{"compound": "Ge4Ni2Zr3", "space_group": "C2/m, No. 12", "method": "r2SCAN+rVV10", "mean density of states in a window of roughly ±0.2 eV centred on EF [states/eV per atom]": 0.472}
{"compound": "Cs2NaScH6", "system": "(110) film, about 9 Å thick, with I for the outermost H", "method": "HSEsol", "calculated E_gap [eV]": 0.00}